Simulation summary

With WC, we obtain for the Mg5Rh6Cu(0 0 1) surface (space group Immm) (6.5 Å slab) a work function φ of 4.16 eV.
Calculations on the VCr7(1 0 0) surface (space group I4/mmm) (4.0 Å slab) with PBEsol yield a work function φ of 4.73 eV.
Calculations on the TaMoSi2C4(11-20) surface (space group P3m1) (7.8 Å slab) with rev-vdW-DF2 yield a work function φ of 4.74 eV.
With PBEsol, we obtain for the (010) surface of CuZn3Ga (space group Cmcm) (11.5 Å film) a work function φ of 4.27 eV.
With PBEsol, we obtain for the (100) surface of NbRh (space group Pmma) (13.6 Å film) a work function φ of 4.34 eV.
Calculations on the Ti4Fe(1 0 0) surface (space group I4/m) (10.6 Å slab) with vdW-DF-cx yield a work function φ of 3.84 eV.
With HSE06, we obtain for a slab model of the (010) surface of IrRhAl4 (~7 Å thick, indexed on the ordered crystal's axes, outermost Al replaced by Ni) (remark: doubtful) a work function φ of 4.33 eV.
With LDA, we obtain for the Mg3PdIn(1 1 0) surface (space group C2/m) (8.3 Å slab) a work function φ of 3.47 eV.
Calculations on the YbNiAl(10-10) surface (space group P-62m) (11.4 Å slab) with BEEF-vdW yield a work function φ of 3.02 eV.
Calculations on the (110) surface of Mo4Rh5Zn (space group P4/mmm) (7.7 Å film) with r2SCAN yield a work function φ of 4.57 eV.
Calculations on a slab model of the (110) surface of PdNi4 (≈8-Å-thick layer, film plane {210} in the underlying cubic frame, outermost Ni exchanged for Pt) with LDA yield a work function φ of 5.14 eV.
Calculations on a slab model of the (10-11) surface of V7Co6 (~8 Å thick) with HSE06 (remark: doubtful: a missing or small moment may come from starting with too little spin, or none) yield a work function φ of 4.29 eV.
Calculations on the TiCuSb(0 0 1) surface (space group I4/mmm) (13.4 Å slab) with PBEsol yield a work function φ of 3.73 eV.
Calculations on a slab model of the (100) surface of AgCu7 (thickness ≈ 7 Å, Rh substituted for the outermost Ag) with PBEsol yield a work function φ of 4.73 eV.
With HSE06, we obtain for the TiZn3(0001) surface (space group P63/mmc) (10.7 Å slab) a work function φ of 3.83 eV.
Calculations on the (010) surface of Sc6NiZn5 (space group Cmmm) (20.8 Å film) with LDA yield a work function φ of 3.35 eV.
With r2SCAN, we obtain for neutral antisite indium on the selenium sublattice (site 2 of 3) in a sheet of In8Te2Se3S3 (32-site supercell) (remark: doubtful) a work function φ of 4.48 eV.
With r²SCAN+D3(BJ), we obtain for a sheet of Ti2PS2 (space group R-3m) (2 layers) a work function φ of 5.70 eV.
Calculations on the L12 Fe3Ga(3 1 1) surface (5.4 Å slab) with r2SCAN yield a work function φ of 4.30 eV.
Calculations on a slab model of the (101) surface of Mg2Pt4Pd2B (≈9-Å-thick layer, film plane {111} in the underlying cubic frame, outermost Mg exchanged for Cd) with BEEF-vdW yield a work function φ of 5.22 eV.
With HSE06, we obtain for the Ti4CuZn(1 1 0) surface (space group P4/mmm) (4.1 Å slab) a work function φ of 4.05 eV.
Calculations on the Hf2Zr7(10-10) surface (space group P-62m) (14.9 Å slab) with r²SCAN+SOC yield a work function φ of 4.20 eV.
Calculations on the LaPtAs(11-20) surface (space group P-6m2) (10.8 Å slab) with r2SCAN yield a work function φ of 3.64 eV.
Calculations on the AuAgIn(1 1 0) surface (space group I4mm) (6.7 Å slab) with PBEsol yield a work function φ of 4.36 eV.